Mg3Cu4Al (I4/mmm) was studied in HSE06 hybrid DFT, where its ΔEf equals -0.16 eV atom⁻¹.
Within r2SCAN+rVV10, AgIr2Cu21 (P2/m) (remark: doubtful: it includes the strain energy of another functional's geometry) is found to have a ΔEf of 0.07 eV atom⁻¹.
BeCdHgSe3 (P3m1) (-1% biaxial strain in the (0001) plane) was studied in DFT (PBEsol) (remark: doubtful: the gap is so narrow that the bands may be inverted), where its average electron effective mass equals 0.04 m_0.
Within r2SCAN+rVV10, Ge2SnCl7F (Cm) is found to have a direction-averaged hole mass mh (harmonic mean) of 1.043 m_0.
SrAg2GeS2Se2 (P1) (-2% biaxial strain in the (010) plane) was studied in r2SCAN meta-GGA, where its volume per atom equals 24.0 A^3/atom.
Within DFT (PBEsol), FePd2Ni5 (I4/mmm) (at 1.5 GPa) is found to have a relative volume change of -0.684 %.
Ag2CdSiS2Se2 (C2) (-0.8% biaxial strain in the (001) plane) was studied in AM05, where its calculated VBM–CBM gap equals 0.66 eV.
Hf2FeAl (P4/mmm) was studied in PBEsol+SOC, where its magnetic moment per atom equals 0.22 μ_B/atom.